## hafnium zirconate (Pc), O self-interstitial, net spin 1 μB at charge +1 and 0 μB at charge 0
HISS results
remark: one charge is never the lowest (negative U); such values missed their lab check
relaxation energy (charge +1, from the geometry of charge 0): 1.36 eV
Huang Rhys factor (charge +1, from the geometry of charge 0): 34
effective phonon energy (charge +1, along the +1/0 configuration coordinate): 36 meV
relaxation energy (charge 0, from the geometry of charge +1): 1.49 eV
Huang Rhys factor (charge 0, from the geometry of charge +1): 36
effective phonon energy (charge 0, along the +1/0 configuration coordinate): 37 meV

## baddeleyite (zirconium oxide), Sr dopant on a Zr site, net spin 1 μB at charge +1 and 0 μB at charge 0
DFT-r2SCAN results
remark: the same atoms are lower as another defect; from an extrapolated curve; such values missed their lab check
relaxation energy (charge +1, from the geometry of charge 0): 0.81 eV
Huang Rhys factor (charge +1, from the geometry of charge 0): 26

## β-gallia (C2/m), P dopant on an O site, on the O site with 4 Ga neighbours at a mean 2.01 Å, net spin 0 μB at charge +5 and 1 μB at charge +4
HISS results
remark: it has rearranged away from the named sites; the same atoms are lower as another defect; one charge is never the lowest (negative U); an unsure charge correction; such values missed their lab check
relaxation energy (charge +5, from the geometry of charge +4): 2.57 eV
Huang Rhys factor (charge +5, from the geometry of charge +4): 40
effective phonon energy (charge +5, along the +5/+4 configuration coordinate): 63 meV
effective phonon energy (charge +4, along the +5/+4 configuration coordinate): 37 meV

## bixbyite indium sesquioxide, Re dopant on an In site, on the In site with 6 O neighbours at a mean 2.18 Å, net spin 2 μB at charge +2 and 3 μB at charge +1, in a metastable form at charge +2
DFT-r2SCAN results
remark: such values missed their lab check
relaxation energy (charge +2, from the geometry of charge +1): 0.78 eV
Huang Rhys factor (charge +2, from the geometry of charge +1): 15
effective phonon energy (charge +2, along the +2/+1 configuration coordinate): 46 meV
effective phonon energy (charge +1, along the +2/+1 configuration coordinate): 45 meV

## C (Fd-3m), vacancy of C next to interstitial H, net spin 2 μB at charge -1 and 1 μB at charge -2
DD-r²SCAN results
remark: such values missed their lab check
relaxation energy (charge -1, from the geometry of charge -2): 0.14 eV
Huang Rhys factor (charge -1, from the geometry of charge -2): 1.5
effective phonon energy (charge -1, along the -1/-2 configuration coordinate): 89 meV
relaxation energy (charge -2, from the geometry of charge -1): 0.13 eV
Huang Rhys factor (charge -2, from the geometry of charge -1): 1.5
effective phonon energy (charge -2, along the -1/-2 configuration coordinate): 89 meV

## c-elemental silicon, Cr interstitial complexed with an Al substitutional, net spin 4 μB at charge +1 and 5 μB at charge 0
DD-r²SCAN results
remark: such values missed their lab check
relaxation energy (charge +1, from the geometry of charge 0): 0.06 eV
Huang Rhys factor (charge +1, from the geometry of charge 0): 2.5
effective phonon energy (charge +1, along the +1/0 configuration coordinate): 23 meV
relaxation energy (charge 0, from the geometry of charge +1): 0.07 eV
Huang Rhys factor (charge 0, from the geometry of charge +1): 2.8
effective phonon energy (charge 0, along the +1/0 configuration coordinate): 24 meV

## β-trisilicon tetranitride (P6₃/m), Ge dopant on a Si site complexed with a C dopant on a Si site, net spin 0 μB at charge 0 and 1 μB at charge -1, in a metastable form at charge 0
DD-r²SCAN results
remark: such values missed their lab check
relaxation energy (charge 0, from the geometry of charge -1): 1.49 eV
Huang Rhys factor (charge 0, from the geometry of charge -1): 20
effective phonon energy (charge 0, along the 0/-1 configuration coordinate): 69 meV
effective phonon energy (charge -1, along the 0/-1 configuration coordinate): 42 meV
emission width at 0 K (hole capture at charge -1): 0.46 eV

## hafnon (hafnium orthosilicate), La dopant on a Hf site, net spin 2 μB at charge +1 and 1 μB at charge 0
DD-r²SCAN results
remark: such values missed their lab check
relaxation energy (charge +1, from the geometry of charge 0): 0.97 eV
Huang Rhys factor (charge +1, from the geometry of charge 0): 27
effective phonon energy (charge +1, along the +1/0 configuration coordinate): 28 meV
relaxation energy (charge 0, from the geometry of charge +1): 1.77 eV
Huang Rhys factor (charge 0, from the geometry of charge +1): 50
effective phonon energy (charge 0, along the +1/0 configuration coordinate): 31 meV

## BN (F-43m), interstitial H, net spin 0 μB at charge +1 and 1 μB at charge 0
DD-r²SCAN results
remark: such values missed their lab check
relaxation energy (charge +1, from the geometry of charge 0): 0.85 eV
Huang Rhys factor (charge +1, from the geometry of charge 0): 8.3
effective phonon energy (charge +1, along the +1/0 configuration coordinate): 94 meV
relaxation energy (charge 0, from the geometry of charge +1): 1.03 eV
Huang Rhys factor (charge 0, from the geometry of charge +1): 8.9
effective phonon energy (charge 0, along the +1/0 configuration coordinate): 111 meV

## 2H-aluminium nitride, N vacancy complexed with a Zn dopant on an Al site, net spin 1 μB at charge +1 and 0 μB at charge 0
DFT-r2SCAN results
remark: such values missed their lab check
relaxation energy (charge +1, from the geometry of charge 0): 0.96 eV
Huang Rhys factor (charge +1, from the geometry of charge 0): 31
effective phonon energy (charge +1, along the +1/0 configuration coordinate): 26 meV
relaxation energy (charge 0, from the geometry of charge +1): 1.12 eV
Huang Rhys factor (charge 0, from the geometry of charge +1): 30
effective phonon energy (charge 0, along the +1/0 configuration coordinate): 32 meV

## ZB indium(III) phosphide, Cu dopant on an In site, net spin 1 μB at charge -1 and 0 μB at charge -2
DFT-r2SCAN results
remark: such values missed their lab check
relaxation energy (charge -1, from the geometry of charge -2): 0.09 eV
Huang Rhys factor (charge -1, from the geometry of charge -2): 5.5
effective phonon energy (charge -1, along the -1/-2 configuration coordinate): 12 meV
relaxation energy (charge -2, from the geometry of charge -1): 0.10 eV
Huang Rhys factor (charge -2, from the geometry of charge -1): 5.9
effective phonon energy (charge -2, along the -1/-2 configuration coordinate): 13 meV

## wurtzite gallium(III) nitride, Cd dopant on a Ga site complexed with a Cd dopant on a Ga site, net spin 1 μB at charge -1 and 0 μB at charge -2
DFT-r2SCAN results
remark: the pair isn't bound at some charges; such values missed their lab check
relaxation energy (charge -1, from the geometry of charge -2): 0.28 eV
Huang Rhys factor (charge -1, from the geometry of charge -2): 5.8
effective phonon energy (charge -1, along the -1/-2 configuration coordinate): 31 meV
relaxation energy (charge -2, from the geometry of charge -1): 0.31 eV
Huang Rhys factor (charge -2, from the geometry of charge -1): 6.3
effective phonon energy (charge -2, along the -1/-2 configuration coordinate): 35 meV

## indium gallium zinc oxide (P2/m), O self-interstitial complexed with an Al dopant on a Ga site, with its cations ordered, net spin 0 μB at charge +2 and 1 μB at charge +1
DFT-HSE06 results
remark: from an extrapolated curve; such values missed their lab check
relaxation energy (charge +2, from the geometry of charge +1): 2.21 eV
relaxation energy (charge +1, from the geometry of charge +2): 4.42 eV

## zinc-blende SiGe (F-43m), B on Si's site next to a vacancy of Si, an ordered alloy, net spin 2 μB at charge -1 and 1 μB at charge -2
DFT-HSE06 results
remark: the spin is unsure; the pair isn't bound at some charges; such values missed their lab check
relaxation energy (charge -1, from the geometry of charge -2): 0.21 eV
Huang Rhys factor (charge -1, from the geometry of charge -2): 18
effective phonon energy (charge -1, along the -1/-2 configuration coordinate): 12 meV
relaxation energy (charge -2, from the geometry of charge -1): 0.14 eV
Huang Rhys factor (charge -2, from the geometry of charge -1): 15
effective phonon energy (charge -2, along the -1/-2 configuration coordinate): 10 meV

## rutile TiO2 (P42/mnm), Ir on Ti's site, net spin 3 μB at charge +2 and 2 μB at charge +1
DD-r²SCAN results
remark: depends on the cell's size; such values missed their lab check
relaxation energy (charge +2, from the geometry of charge +1): 0.80 eV
Huang Rhys factor (charge +2, from the geometry of charge +1): 15
effective phonon energy (charge +2, along the +2/+1 configuration coordinate): 44 meV
relaxation energy (charge +1, from the geometry of charge +2): 0.85 eV
Huang Rhys factor (charge +1, from the geometry of charge +2): 16
effective phonon energy (charge +1, along the +2/+1 configuration coordinate): 44 meV

## ZB gallium(III) arsenide, Ga vacancy complexed with a Si dopant on an As site, net spin 1 μB at charge -1 and 0 μB at charge -2
HISS results
remark: one charge is never the lowest (negative U); such values missed their lab check
relaxation energy (charge -1, from the geometry of charge -2): 0.20 eV
Huang Rhys factor (charge -1, from the geometry of charge -2): 16
effective phonon energy (charge -1, along the -1/-2 configuration coordinate): 12 meV
relaxation energy (charge -2, from the geometry of charge -1): 0.35 eV
Huang Rhys factor (charge -2, from the geometry of charge -1): 25
effective phonon energy (charge -2, along the -1/-2 configuration coordinate): 13 meV

## tetragonal strontium titanium oxide (I4/mcm), Rh dopant on a Ti site, net spin 3 μB at charge +2 and 2 μB at charge +1
HISS results
remark: depends on the cell's size; may include a distortion of the host itself; such values missed their lab check
relaxation energy (charge +2, from the geometry of charge +1): 0.82 eV
Huang Rhys factor (charge +2, from the geometry of charge +1): 17
effective phonon energy (charge +2, along the +2/+1 configuration coordinate): 37 meV
relaxation energy (charge +1, from the geometry of charge +2): 0.91 eV
Huang Rhys factor (charge +1, from the geometry of charge +2): 17
effective phonon energy (charge +1, along the +2/+1 configuration coordinate): 44 meV

## α-aluminium oxide (R-3c), Na dopant on an Al site, net spin 2 μB at charge 0 and 1 μB at charge -1
DFT-r2SCAN results
remark: less sure for a partly filled level; from an extrapolated curve; such values missed their lab check
relaxation energy (charge 0, from the geometry of charge -1): 0.55 eV
Huang Rhys factor (charge 0, from the geometry of charge -1): 7.5

## monoclinic hafnium dioxide (P2₁/c), O vacancy complexed with a N dopant on an O site, on the O site with 3 Hf neighbours at a mean 2.08 Å and the O site with 3 Hf neighbours at a mean 2.08 Å, net spin 0 μB at charge +3 and 1 μB at charge +2, in a metastable form at charge +2
DD-r²SCAN results
remark: one charge is never the lowest (negative U); such values missed their lab check
relaxation energy (charge +3, from the geometry of charge +2): 1.28 eV
Huang Rhys factor (charge +3, from the geometry of charge +2): 43
effective phonon energy (charge +3, along the +3/+2 configuration coordinate): 25 meV
relaxation energy (charge +2, from the geometry of charge +3): 1.25 eV
Huang Rhys factor (charge +2, from the geometry of charge +3): 41
effective phonon energy (charge +2, along the +3/+2 configuration coordinate): 26 meV

## zinc-blende carborundum, Mn dopant on a Si site, net spin 3 μB at charge 0 and 4 μB at charge -1
DD-r²SCAN results
remark: such values missed their lab check
relaxation energy (charge 0, from the geometry of charge -1): 0.32 eV
Huang Rhys factor (charge 0, from the geometry of charge -1): 4.5
effective phonon energy (charge 0, along the 0/-1 configuration coordinate): 62 meV
relaxation energy (charge -1, from the geometry of charge 0): 0.35 eV
Huang Rhys factor (charge -1, from the geometry of charge 0): 4.7
effective phonon energy (charge -1, along the 0/-1 configuration coordinate): 67 meV

## hexagonal La2O3 (P-3m1), F on O's site, on the O site with 6 La neighbours at a mean 2.73 Å, net spin 0 μB at charge +1 and 1 μB at charge 0
DFT-r2SCAN results
remark: from an extrapolated curve; such values missed their lab check
relaxation energy (charge 0, from the geometry of charge +1): 0.73 eV
Huang Rhys factor (charge 0, from the geometry of charge +1): 22

## CuAu-type InGaAs₂, Au dopant on a Ga site, net spin 0 μB at charge 0 and 1 μB at charge -1
DD-r²SCAN results
remark: the spin is unsure; such values missed their lab check
relaxation energy (charge 0, from the geometry of charge -1): 0.07 eV
Huang Rhys factor (charge 0, from the geometry of charge -1): 5.4
effective phonon energy (charge 0, along the 0/-1 configuration coordinate): 11 meV
relaxation energy (charge -1, from the geometry of charge 0): 0.08 eV
Huang Rhys factor (charge -1, from the geometry of charge 0): 5.8
effective phonon energy (charge -1, along the 0/-1 configuration coordinate): 11 meV

## cubic zinc(II) sulfide, Ge dopant on a Zn site, net spin 1 μB at charge +1 and 0 μB at charge 0
DD-r²SCAN results
remark: such values missed their lab check
relaxation energy (charge +1, from the geometry of charge 0): 0.62 eV
Huang Rhys factor (charge +1, from the geometry of charge 0): 19
effective phonon energy (charge +1, along the +1/0 configuration coordinate): 31 meV
relaxation energy (charge 0, from the geometry of charge +1): 0.69 eV
Huang Rhys factor (charge 0, from the geometry of charge +1): 22
effective phonon energy (charge 0, along the +1/0 configuration coordinate): 30 meV

## MgO (Fm-3m), Ge on Mg's site, net spin 0 μB at charge +2 and 1 μB at charge +1
DFT-r2SCAN results
remark: one charge is never the lowest (negative U); from an extrapolated curve; such values missed their lab check
relaxation energy (charge +1, from the geometry of charge +2): 1.84 eV
Huang Rhys factor (charge +1, from the geometry of charge +2): 26